Simulation summary

In the lab, unstrained Te (P3121) shows an electron mass of 0.08 m_e (density-of-states).
Q: What does WC give for trigonal Te in P3₁21 (biaxially strained by +1% in the (0001) plane) (remark: doubtful: the gap is so narrow that the bands may be inverted)?
A: The electron effective mass is 0.05 electron masses.

Q: What does DFT-PBE give for ZrSi2O6 in C2?
A: The electron effective mass is 0.64 electron masses.

Q: What does DFT-PBEsol give for HfSi₃O₈ in C2/m (with the lattice vectors of GeSi₃O₈)?
A: The electron effective mass is 0.85 electron masses.

Task: estimate the LAK result for Sr₂OF₂ in Cmmm.
Answer: electron effective mass 0.55 electron masses

Task: estimate the DFT-PBEsol result for NaK₂AsCl₆ in Fm3̄m (under an applied pressure of 1 GPa).
Answer: electron effective mass 0.51 electron masses

Task: estimate the DFT-PBEsol result for ScGe₂SbSe₅ in P3m1 (remark: doubtful).
Answer: electron effective mass 0.55 electron masses

Q: What does DFT-PBEsol give for RbGeBr₂I in P4/mmm?
A: The electron effective mass is 0.08 electron masses.

Task: estimate the DFT-PBEsol result for a sheet of GeSe (-1.6% uniaxial strain in its plane, at right angles to a shortest lattice vector).
Answer: electron effective mass 0.32 electron masses